Simulation summary

formula; case; theory; remark; result
bare Si(100), with buckled dimers (p(2×2)); one impact of a neutral 75 eV Ar atom, incident along the normal, aimed at a point 0.1 Å from the middle of the widest gap between the top atoms, on a line that passes 2.00 Å from Si 1.4 Å below the top and 0.10 Å from Si 2.7 Å below the top, slab at 0 K, depths below the host's highest atom, negative above it; r2SCAN molecular dynamics; one trajectory, not a mean; "kinetic energy of the substrate at t = 22.2 fs 22.07 eV; kinetic energy of the substrate at t = 23.1 fs 34.27 eV; kinetic energy of the substrate at t = 141.1 fs 4.37 eV; kinetic energy of the substrate at t = 290.4 fs 3.54 eV; kinetic energy of the substrate at t = 494.4 fs 3.24 eV; kinetic energy of the substrate at t = 623.4 fs 2.75 eV"
GaN(0001) at an Cl coverage of 3/4 relative to the outermost Ga atoms; one impact of a neutral 25 eV Ar atom, incident along the normal, aimed at a point 0.1 Å from the highest Ga atom, on a line that passes 1.78 Å from Cl 1.8 Å above the top and 1.85 Å from Cl 1.8 Å above the top, slab at 0 K, depths below the host's highest atom, negative above it; r2SCAN molecular dynamics; "the total energy wasn't well conserved; one trajectory, not a mean"; "kinetic energy of the substrate at t = 380.3 fs 5.86 eV; kinetic energy of the substrate at t = 506.6 fs 6.19 eV"